Simulation summary

Task: estimate the rigid-ion Morse (force field) result for MgZnSn2O6 (R3, rhombohedral).
Answer: elastic constant C44 47.23 GPa, Poisson's ratio (Hill average) 0.312, longitudinal speed of sound in a polycrystal 6.159 km/s, transverse speed of sound in a polycrystal 3.222 km/s and elastic Debye temperature 477.7 K

Q: What does PBE give for Hg3SeTe2 (P3m1, trigonal)?
A: The formation energy is -0.17 eV per atom.

Task: estimate the optB88-vdW result for WMoSe3Te (P3m1).
Answer: volume 22.8 Å³ per atom

Task: estimate the revPBE result for L10 FePt (P4/mmm) (remark: doubtful: it includes the strain energy of another functional's geometry).
Answer: energy relative to the CsCl type structure -163.7 meV/atom